{"compound": "Ca2NbO4 (calcium niobium oxide)", "space_group": "Pbam, No. 55", "system": "(1 2 1) face", "method": "r2SCAN meta-GGA", "remark": "may be polar", "surface energy per unit area [J/m²]": 1.0}
{"compound": "Sc3GeSe2", "space_group": "Immm, No. 71", "system": "(1 0 5) face", "method": "r2SCAN meta-GGA", "surface energy per unit area [J/m²]": 0.7}
{"compound": "Li5Cu4V3S12 (lithium copper vanadium sulfide)", "space_group": "P222, No. 16", "system": "(1 0 0) face", "method": "r2SCAN meta-GGA", "surface energy per unit area [J/m²]": 0.3}
{"compound": "TaB", "space_group": "I41/amd", "system": "(110) surface", "method": "r2SCAN meta-GGA", "surface energy per unit area [J/m²]": 3.4}
{"compound": "HBO2", "space_group": "P21, No. 4", "system": "(0 0 1) face", "method": "r2SCAN meta-GGA", "surface energy per unit area [J/m²]": 0.2}
{"compound": "MnGeO4", "space_group": "Cmmm, No. 65", "system": "(1 3 0) face", "method": "r2SCAN meta-GGA", "remark": "may be polar", "surface energy per unit area [J/m²]": 1.4}
{"compound": "(SF3)(BF4)", "space_group": "Pnma, No. 62", "system": "(0 1 1) face", "method": "r2SCAN+rVV10", "remark": "perhaps lowered by a distortion", "surface energy per unit area [J/m²]": 0.1}
{"compound": "BaBiSe3 (barium bismuth selenide)", "space_group": "P212121, No. 19", "system": "(1 0 0) face", "method": "r2SCAN meta-GGA", "surface energy per unit area [J/m²]": 0.4}
{"compound": "LiAu7 intermetallic", "space_group": "Fm-3m, No. 225", "system": "(2 1 1) face", "method": "r2SCAN meta-GGA", "surface energy per unit area [J/m²]": 1.0}
{"compound": "TlAu2InTe4", "space_group": "I222", "system": "(010) surface", "method": "r2SCAN meta-GGA", "surface energy per unit area [J/m²]": 0.1}
{"compound": "Sn2Ge3PI", "space_group": "Fdd2, No. 43", "system": "(0 1 2) face", "method": "r2SCAN meta-GGA", "surface energy per unit area [J/m²]": 0.3}
{"compound": "Y3InTe6", "space_group": "Cmc21", "system": "(221) surface", "method": "r2SCAN meta-GGA", "surface energy per unit area [J/m²]": 0.4}
{"compound": "CoNiPt intermetallic", "space_group": "Imm2, No. 44", "system": "(0 1 3) face", "method": "r2SCAN meta-GGA", "surface energy per unit area [J/m²]": 1.9}
{"compound": "(NO)F·3HF", "space_group": "Cc", "system": "(110) surface", "method": "r2SCAN+rVV10", "surface energy per unit area [J/m²]": 0.3}
{"compound": "LiNi4Be3 intermetallic", "space_group": "Im-3m, No. 229", "system": "(2 1 1) face, no spin", "method": "r2SCAN meta-GGA", "surface energy per unit area [J/m²]": 2.4}
{"compound": "LaPd2Cd3 intermetallic", "space_group": "P6/mmm, No. 191", "system": "(30-31) face", "method": "DFT (PBEsol)", "surface energy per unit area [J/m²]": 1.0}
{"compound": "SiBCP", "space_group": "R3m", "system": "(01-15) surface", "method": "r2SCAN meta-GGA", "remark": "may be polar", "surface energy per unit area [J/m²]": 2.5}
{"compound": "Ti2V2C3 (titanium vanadium carbide)", "space_group": "Cmmm, No. 65", "system": "(2 0 1) face", "method": "r2SCAN meta-GGA", "surface energy per unit area [J/m²]": 2.0}
{"compound": "Rh2As", "space_group": "Fm-3m", "system": "(210) surface", "method": "r2SCAN meta-GGA", "surface energy per unit area [J/m²]": 1.8}
{"compound": "HfNb3C4 (hafnium niobium carbide)", "space_group": "P-3m1, No. 164", "system": "(01-13) face", "method": "DFT (PBEsol)", "surface energy per unit area [J/m²]": 2.6}
{"compound": "Ba8Pb2Sn3Sb3O24", "space_group": "Pm-3m, No. 221", "system": "(3 1 0) face", "method": "r2SCAN meta-GGA", "surface energy per unit area [J/m²]": 0.9}
{"compound": "FeAl3N4 (iron aluminum nitride)", "space_group": "P-43m, No. 215", "system": "(2 2 1) face", "method": "r2SCAN meta-GGA", "remark": "may be polar", "surface energy per unit area [J/m²]": 2.5}
{"compound": "Ge5S18", "space_group": "P2", "system": "(010) surface", "method": "r2SCAN+rVV10", "surface energy per unit area [J/m²]": 0.1}
{"compound": "YAlB4 (yttrium aluminum boride)", "space_group": "Cmmm, No. 65", "system": "(0 0 1) face", "method": "r2SCAN meta-GGA", "surface energy per unit area [J/m²]": 2.0}